DFT results

When vacancy-mediated gold diffusion in scandium trialuminide [#221] (on Al's site, paired with a vacancy of Al) is calculated with PBEsol on r2SCAN geometries (remark: not checked against measurements; activation energies built on it missed their lab check), the migration energy for three-dimensional diffusion is 1.18 eV and the energy of the highest solute–vacancy exchange transition state above the lowest-energy solute–vacancy pair is 1.18 eV.
When vacancy-mediated nickel diffusion in dititanium nitride [#136] (on Ti's site, paired with a vacancy of Ti) is calculated with HSE06 on r2SCAN geometries (remark: not checked against measurements; a hybrid on so coarse a k-mesh is unreliable in a metal; activation energies built on it missed their lab check), the migration energy for three-dimensional diffusion is 2.44 eV.